Computed values

[r2SCAN+rVV10] bare tungsten(110), tetrakis(dimethylamido)molybdenum adsorbed, 1.13 nm² of surface per supercell (remark: a lower, reacted state exists; the adsorbed molecule has a nearly broken bond): μ_cell(after adsorption) − μ_cell(before adsorption), positive for the positive end outward = 1.21 e Å, Δφ on adsorption = -1.95 eV, adsorption-energy ZPE correction = 0.08 eV, harmonic-limit adsorption entropy at 250 °C, 1 bar = -288 J/(mol K)
[ωB97M-V//r2SCAN+rVV10] silicon (100)-(2×1) surface, dimer dangling bonds each saturated by one H, reaction Si-H* + HfI4 → Si-HfI3* + HI (ligand exchange on a hydrogen-ended surface), slab model with a 1.18 nm² lateral cell (remark: not checked against measurements): reactant adsorption energy (negative if bound) = -0.62 eV, reaction energy ΔE, separated reactants → separated products = 1.15 eV, energy of the adsorbed products relative to the separated reactants, before desorption = 0.79 eV, desorption energy of the gas-phase product = 0.36 eV
[r2SCAN meta-GGA] an extra Mn atom in amorphous SiO2, Fermi level at mid-gap (remark: not checked against measurements; a learned potential made the glass): energetically favored charge state = 1 e
[harmonic transition-state theory on RPBE//rev-vdW-DF2] H atom transfer from adsorbed CH3CH(CH3)CH3 to the Al-terminated RuAl(100) surface, leaving CH3C(CH3)CH3* (remark: the reactant is unbound in this method, so this means little): log10 of the forward rate coefficient in s⁻¹ at 200 °C = -7.7, log10 of the forward rate coefficient in s⁻¹ at 300 °C = -4.3, log10 of the forward rate coefficient in s⁻¹ at 400 °C = -1.9
[r2SCAN with a full core hole] amorphous InGaZnO_x (In/Ga/Zn molar ratio 3/1/1), O atom (of a hydroxyl; neighbours In at 2.20 Å (which has 5 O), In at 2.21 Å (6 O), In at 2.38 Å (6 O); H at 1.009 Å; 1.01 Å from the defect) at interstitial H (charge +1; as a hydroxyl; nearest metals In at 2.6 Å, In at 2.6 Å, In at 2.8 Å, In at 2.9 Å and In at 3.1 Å), 1 eV line broadening, absolute energy scale set by the measured peak of ZnO (remark: such values missed their lab check; a learned potential made the glass): oxygen K-edge photoabsorption onset (defined by σ reaching 0.25 Mb) = 533.18 eV, O K-edge XAS centroid (528–548 eV) = 539.01 eV, 1st peak energy in O K-XANES (of 2 peaks) = 534.6 eV, O K-edge XAS peak position (peak 2 of 2) = 538.8 eV
[DD-PBE0 on r2SCAN geometries] aluminum interstitial in amorphous Ta2O5, charge state +3, EF at midgap, averaged over the lowest-energy site of each cell (remark: not checked against measurements; a learned potential made the glass): dissolution energy with respect to a free Al atom = -9.36 eV
[PBEsol + non-self-consistent spin-orbit coupling on rescaled r2SCAN geometries] molybdenum (Mo) (Im-3m), free-standing (110) slab, 0.89 nm thick,, 4 atomic layers thick, [1-1-1] transport direction, T = 300 K (remark: not checked against measurements): ballistic Landauer conductance per unit width at μ − EF = -0.2 eV = 17.9 G₀/nm, ballistic Landauer conductance per unit width at μ − EF = -0.1 eV = 18.2 G₀/nm, ballistic Landauer conductance per unit width at μ − EF = +0.1 eV = 20.1 G₀/nm, ballistic Landauer conductance per unit width at μ − EF = +0.2 eV = 21.0 G₀/nm
[r2SCAN on r2SCAN+rVV10 geometries] a-Si2N2O, reaction Si-O + H2 → Si-H + H-O of one molecule with one Si-O bond, single site chosen for a low-energy transition state: bond length 1.64 Å, Si under attack with 1 O and 3 N neighbors, departing O with 2 Si neighbors and a bond angle of 115° (remark: the same calculation in r2SCAN+rVV10 missed its lab check on reaction energies; a learned potential made the glass; the attacked bond doesn't fully break): energy change on reaction, starting from the free gas and the gas-free glass (negative when favoured) = 1.20 eV
[scalar-relativistic r2SCAN] free pair of neutral silicon and hafnium atoms, lowest electronic state found, classical scattering, repulsive part of the potential, Si projectile on a stationary Hf target, lab-frame energy (remark: not checked against measurements): Sn(E = 116 eV) = 107 eV Å², Sn(E = 347 eV) = 195 eV Å², Sn(E = 1157 eV) = 334 eV Å², Sn(E = 3472 eV) = 510 eV Å²
[HSE06 hybrid DFT] interstitial H near the Si3N4/Si(001) interface, 1.3 Å deep in the amorphous Si3N4 measured from interface #2, number of bonds: 1 to N for charge +1 e, 1 to Si for charge -1 e (remark: one site in one model; the defect moves or rebonds away from this site; this method missed its lab check): one third of the trace of the 29Si hyperfine tensor A, atom with the most spin, charge state 0 = -236.3 MHz
[HSE06 on r2SCAN+rVV10 geometries] ZrO2 (polar orthorhombic Pca2₁) doped with Mg on 3.12% of the cation sublattice and charge-balanced by vacancies on 1.56% of O sites, in-plane lattice fixed to the polar phase's (001) plane at +1% biaxial strain, most stable orientation of this phase, one Zr31MgO63 special quasirandom structure (remark: not checked against measurements): shift of the highest occupied level from its position in the polar Pca2_1 film, using anion alignment = -0.01 eV, ΔE_CBM vs polar Pca21 film (anion alignment) = 0.03 eV
[scalar-relativistic Hartree-Fock] free pair of neutral phosphorus and tungsten atoms, lowest electronic state found, relative to the separated-atom limit (remark: not checked against measurements; lacks spin-orbit coupling, which matters here): energy relative to the separated atoms at R = 1.5 Å = 14.30 eV, energy relative to the separated atoms at R = 1.6 Å = 8.559 eV, energy relative to the separated atoms at R = 1.8 Å = 2.367 eV, energy relative to the separated atoms at R = 2 Å = -0.041 eV
[r2SCAN+rVV10] hydroxylated m-ZrO2(-111) with 4.5 bridging OH/nm², H2 adsorbed on a full inhibitor layer of acetylacetone (enol) (bound by Hacac + OH* → C5H7O2* + H2O; 3.0 per nm²), 1.33 nm² of surface per supercell: μ_cell(after adsorption) − μ_cell(before adsorption), positive for the positive end outward = 0.06 e Å, adsorption-energy ZPE correction = 0.08 eV, harmonic-limit adsorption entropy at 250 °C, 1 bar = -90 J/(mol K)
[r2SCAN+rVV10] β-phase Si3N4 (0001) surface functionalized with OH at 6.0 groups/nm² and NH at 6.0 groups/nm², etch step (*N)2SiF2 + HF(g) + NH3(g) → (*N)SiF3 + *NH + NH3(g) (HF breaking the Si-N back bond, with NH3 as the proton's relay; once the site has reacted with 1 HF; the site also has a dative bond to *NH2), simulation box with 1.50 nm² in-plane area (remark: not checked against measurements; a better way to the gas may need less; the surface is metastable, as it has a lower form): desorption energy E_des of the volatile product = 0.63 eV
[rev-vdW-DF2//r2SCAN+rVV10] β-ZrF4(-111), reaction ZrCl* + F* + SiCl4(g) → ZrCl2* + SiFCl3(g) at a top Zr atom (originally bonded to 6 F), 1.80 nm² cell (remark: not checked against measurements): ΔE of ligand uptake = 0.04 eV
[a collision-limit estimate on CCSD(T)//PBE0-D3(BJ)] the gas-phase reaction B(NH2)(NMe2)2 → B(NMe2)2 + NH2 (remark: not checked against measurements): upper-bound log10 k(p→∞) at 200 °C, with k in s⁻¹ = -37.2, upper-bound log10 k(p→∞) at 300 °C, with k in s⁻¹ = -27.4, upper-bound log10 k(p→∞) at 400 °C, with k in s⁻¹ = -20.5
[PBE0-D3(BJ)//ωB97X-D3(BJ)] gas-phase dissociative ionization e⁻ + SeMe(SH) → SeMe + SH⁺ + 2 e⁻ (remark: not checked against measurements): thermochemical onset at 0 K = 12.79 eV
[RPBE + defect scattering theory] Al2Ti (Cmmm), v_Al, the 2d Al site, with the a axis shorter than b (remark: not checked against measurements): direction-averaged residual resistivity per atomic percent in the dilute limit = 14.4 μΩ cm per at.%
[optB88-vdW] RuO4 on unpassivated C54-TiSi2(001), intact molecule, surface coverage 0.64 nm^-2 (remark: not checked against measurements; partly dissociated, with a bond stretched by over 18%; the thin slab distorts; the surface is metastable, as it has a lower form; at best metastable, as a reacted form is lower in r2SCAN+rVV10; a bond of the surface opens): adsorption energy, defined as E(adsorbate/surface) − E(surface) − E(free adsorbate) = -9.94 eV
[LAK on r2SCAN geometries] amorphous In-Ga-Zn oxide (In:Ga:Zn = 2:3:1), O atom (bonded to 1 In, 1 Ga and 2 Zn; 3.14 Å from the defect) at interstitial H (charge -1; as H on metal; nearest metals Zn at 1.6 Å, Ga at 2.6 Å, Ga at 2.7 Å, Ga at 3.1 Å and Ga at 3.1 Å) (remark: such values missed their lab check; a learned potential made the glass; usually not the lowest form at this charge): C_Q(¹⁷O) = 2.61 MHz
[rev-vdW-DF2] CHCHC* → CHC* + CH* on Al-terminated γ-TiAl(110) (remark: this method missed its lab check): activation barrier relative to the adsorbed reactant = 0.46 eV
[PBEsol ΔSCF on r2SCAN+rVV10 geometries] distorted cubic TaN(100) without adsorbates, surface Ta atom (bonded to 5 N, and to N of the adsorbate; 0.5 Å below the adsorbate-free surface's top heavy atom) beside reacted SiMe3(NHSiMe3) (split into C3H10NSi (on Ta) and C3H9Si (on Ta)), 0.65 nm⁻² coverage (remark: its lab check passed, but had no case like this; the thin slab distorts; the surface is metastable, as it has a lower form; the slab is probably too thin, so it may be 0.4 eV off; other products may be lower): Ta 4f7/2 relative binding energy (substrate line set to zero) = -0.01 eV
[ωB97M-V//ωB97X-D3(BJ)] the gas-phase dissociation RhH(PF3)4⁻ → RhH(PF3)3 + PF3⁻ (remark: not checked against measurements): reaction energy for dissociation at 0 K = 2.67 eV
[rev-vdW-DF2] C_W defect 1.2 Å beneath the Si-terminated surface of tetragonal WSi2(112), C shifts off the site during geometry optimization (remark: this method missed its lab check on pure metals; a host atom moved far off its site; metastable, as a structure with a displaced host atom lies lower; reference state: metastable, as a structure with a displaced host atom lies lower): segregation energy relative to the equivalent site 5.1 Å below the surface (negative if this site is favored) = -1.67 eV
[r2SCAN+rVV10+SOC] Ti on Mo's site beside a vacancy of Te in free-standing monolayer 2H-MoTe2 (remark: such values missed their lab check): (+/0) defect level above the top of the valence band = -0.21 eV, (+/0) defect level below the bottom of the conduction band = 1.25 eV, defect level ε(+1/0) with respect to the vacuum level = -5.16 eV, (0/−) defect level above the top of the valence band = 0.44 eV, (0/−) defect level below the bottom of the conduction band = 0.60 eV, defect level ε(0/-1) with respect to the vacuum level = -4.51 eV
[ωB97M-V/SMD//B3LYP-D4] the aqueous oxidation of the Si-Si bond of SiH2(OH)-Si(SiH3)2GeH3 (a cluster model of SiGe) by peracetic acid, 3 further explicit waters, etchant at 1 mol/L, multistep oxidation (remark: this method missed its lab check): Eel(reactant complex) − Eel(separated reactants) = -42.3 kJ mol⁻¹, ΔEel(separated reactants → TS1, Si–O formation + H transfer) = 17.8 kJ mol⁻¹, ΔE_elec of the intermediate (adduct) vs. separated reactants = -4.2 kJ mol⁻¹, electronic energy of the second transition state relative to the separated reactants (Si-O forms, Si-Si breaks and O-O breaks) = 8.3 kJ/mol, electronic energy change from the isolated reactants to the product complex = -555.9 kJ mol⁻¹
[r2SCAN ΔSCF] amorphous InGaZnO4 of low density (5.53 g/cm³), O atom (neighbours Ga at 1.80 Å (which has 4 O), In at 2.09 Å (5 O), In at 2.23 Å (6 O); 2.73 Å from the defect) at an O vacancy holding two H (charge 0; as two H on metals; the missing O was bonded to 2 In and 1 Zn; nearest metals In at 2.0 Å, Zn at 2.1 Å, In at 2.1 Å, Zn at 3.6 Å and Zn at 3.6 Å) (remark: not checked against measurements; a learned potential made the glass): ΔBE(O 1s) relative to the O mean in the defect-free film = -0.27 eV
[transition-state theory on optB88-vdW//r2SCAN+rVV10] a-SiO2 (4.1 OH/nm²), H2O adsorbed on a full inhibitor layer of benzotriazole (bound by benzotriazole + OH* → C6H4N3* + H2O; 2.1 per nm²), 1.45 nm² of surface per supercell (remark: r2SCAN+rVV10 missed its lab check on layers' densities and losses; one patch of a glass that a learned potential made; the slab has a lower form): Arrhenius activation energy of molecular desorption at 250 °C = 0.58 eV, log10 of the rate coefficient for molecular desorption in s⁻¹ at 150 °C = 9.7, log10 of the rate coefficient for molecular desorption in s⁻¹ at 250 °C = 11.0, log10 of the rate coefficient for molecular desorption in s⁻¹ at 350 °C = 11.9, log10 of the rate coefficient for molecular desorption in s⁻¹ at 450 °C = 12.5
[r2SCAN-D4//ωB97X-D3(BJ)] gas-phase ion-pair formation e⁻ + iPr → C3H6⁺ + H⁻ + e⁻, parent molecule: isopropyl radical (remark: not checked against measurements): thermochemical onset at 0 K = 10.38 eV
[ωB97M-V//ωB97X-D3(BJ)] Cl-atom loss from the weakly bound gas-phase complex CH2Cl2⁻ to give CH2Cl⁻ (remark: not checked against measurements): reaction energy for dissociation at 0 K = 3.29 eV
[DD-RSH-CAM] rutile GeO2 (P42/mnm), N on O's site (remark: this method missed its lab check): max. stable charge state q = 1 e, lowest stable charge state = -1 e
[RPBE on r2SCAN geometries] TiTaN2 (I41/amd), Cu migration by the vacancy mechanism, an ordered alloy, on N's site, paired with a vacancy of N (remark: the same calculation in r2SCAN missed its lab check; diffusion in real samples may be far faster): activation energy for diffusion including the vacancy formation energy relative to N2 = 3.44 eV